{"formula": "I-43d Cu15Si4(100) on Fm-3m YN(100)", "xc": "r2SCAN+rVV10", "shortest interatomic distance across the interface [Å]": 1.83, "interfacial dipole [eV]": 1.96}
{"formula": "P-6m2 MoP(0001) on Fd-3m Mg2GeO4(111)", "xc": "r2SCAN+rVV10", "shortest interatomic distance across the interface [Å]": 1.93, "interfacial dipole [eV]": -2.63}